Simulation summary

tetragonal Ge2NY4 [I4/mmm, tetragonal], (001)-oriented surface / DFT-r2SCAN / adsorption energy of whole N2 in r2SCAN: -0.48 eV
trigonal Cl36CuPu6Rb5 [P3, trigonal] / r2SCAN+U / calculated least direct gap: 0.42 eV
tetragonal CaO2Rb2 [I-42d, tetragonal] / DFT-r2SCAN / formation energy: -1.82 eV/atom
hexagonal Te5Tl3Zr4 [P-6m2, hexagonal], without spin polarization / r2SCAN+rVV10 / formation energy: -0.77 eV/atom
tetragonal ordered Mg0.2Zn0.8Te [I-4, tetragonal] / r2SCAN+rVV10 / shear modulus: 22 GPa / Young's modulus: 57 GPa
monoclinic BiLa12Nb3O28 [Pm, monoclinic] / DFT-HSE06 / calculated band gap with spin-orbit coupling: 3.81 eV / density: 6.45 g/cm³ / energy above competing phases: 5 meV/atom
trigonal Hf5N8Na2Sc2 [P-3m1, trigonal] / DFT-r2SCAN / density: 8.62 g/cm³ / energy above competing phases: 26 meV/atom / cohesive energy: 6.51 eV/atom / states at Fermi level: 0.19 per eV per atom
tetragonal BaLa2O2 [I4/mmm, tetragonal] / r2SCAN+rVV10 / largest atomic moment: 0.25 μB / magnetisation: 0.00 T / size of the spin polarisation at Fermi level: 0.00 % / lead of parallel spins over the best other order: -7 meV per magnetic atom
Ba6Ta5O18 [R-3m], neutral O vacancy / DFT-r2SCAN / change of the net moment by a vacancy: 0.00 μB
SrHfO3 [Pnma], (100) surface / the study of adsorption in HSE06 (starting from r2SCAN's structures) / adsorption energy of F by HSE06: 0.33 eV
orthorhombic B2TaW [Pmmn, orthorhombic] / DFT-r2SCAN / magnetic moment: 0.00 μB/atom
rutile-type osmium dioxide / DFT-r2SCAN / formation energy: -1.05 eV/atom [lab value: formation enthalpy = -70.4 kcal/mol (298 K)]
rhombohedral Al4Ir2Mn [R-3m, rhombohedral] / DFT-r2SCAN / formation energy: -0.85 eV/atom
In3GaN4 [P63mc] / DFT-HSE06 / calculated band gap: 1.14 eV
monoclinic titanium dioxide [P2_1/c, monoclinic] / DFT-HSE06 / calculated least direct gap: 3.95 eV / density: 4.35 g/cm³ / energy above competing phases: 33 meV/atom [lab value: TiO2 (anatase, I41/amd): smallest direct gap = 3.5 eV; TiO2 (tetragonal): density = 4.26 g/cm³ (colourless tetragonal form)]
D019 Ir3W [P6_3/mmc, hexagonal] / DFT-r2SCAN / density: 21.88 g/cm³ / energy above competing phases: -65 meV/atom / cohesive energy: 7.69 eV/atom / states at Fermi level: 0.50 per eV per atom
Ni4Cu4Al [I4/mmm], (301) surface / DFT-r2SCAN / adsorption energy of whole H2O in r2SCAN: -0.48 eV
cubic BKMgO3 [P2_13, cubic] / HSEsol / calculated least direct gap: 6.39 eV / density: 2.62 g/cm³ / energy above competing phases: 4 meV/atom [lab value: density = 2.543 g/cm³ (powder, X-ray density, X-ray diffraction)]
cubic Al6Ba4O12Te [I-43m, cubic], (211)-oriented surface / r2SCAN+rVV10 (remark: from the mean of two faces 0.5 eV apart) / semilocal ionisation energy: 4.93 eV / semilocal electron affinity: 1.76 eV
monoclinic C4Cs2N4Ni [C2/m, monoclinic] / DFT-r2SCAN / shear modulus: 4 GPa / Young's modulus: 11 GPa
monoclinic Ga2Ge2O7 [P2_1/c, monoclinic] / r2SCANh / magnetic moment: 0.00 μB/atom
X1-lanthanum oxyorthosilicate / a fit to the RPA's screening (on r2SCAN's bands) / inverse range of the screening: 1.40 Å⁻¹
tetragonal Al8Ni6Pt4TiZn [I4/mmm, tetragonal] / DFT-r2SCAN / density: 9.44 g/cm³ / energy above competing phases: 37 meV/atom / cohesive energy: 5.05 eV/atom / states at Fermi level: 0.36 per eV per atom
C40 tantalum disilicide, (11-21)-oriented surface, slab: large / RPBE / adsorption energy of H by RPBE: -0.19 eV
orthorhombic N3Te3Y5 [Cmcm, orthorhombic] / DFT-r2SCAN / formation energy: -1.74 eV/atom
Er2CoSbI2 [P3m1], (10-14) surface, no spin / r2SCAN+rVV10 (remark: perhaps lowered by a distortion) / surface energy: 0.62 J/m2
orthorhombic S2Sc4Si [Cmcm, orthorhombic], (131)-oriented surface / DFT-r2SCAN / surface energy: 1.09 J/m2
orthorhombic niobium disilicide [Cmcm, orthorhombic] / DFT-r2SCAN / density: 5.50 g/cm³ / energy above competing phases: 136 meV/atom / cohesive energy: 5.65 eV/atom / states at Fermi level: 0.38 per eV per atom [lab value: NbSi2 (P6222): density = 5.7 g/cm³ (X-ray)]
cubic magnesium selenide [Pm-3n, cubic] / DFT-r2SCAN / magnetic moment: 0.00 μB/atom
trigonal BaMgO2 [P3_121, trigonal] / r2SCAN+rVV10 / density: 4.79 g/cm³ / energy above competing phases: 68 meV/atom / cohesive energy: 5.30 eV/atom
rhombohedral ClGaNiS2 [R3m, rhombohedral] / r2SCAN+rVV10 (remark: the magnetic order is undecided) / magnetic moment: 0.00 μB/atom
Ac2SnO [Cmcm] / DFT-r2SCAN / volume: 30.9 Å³/atom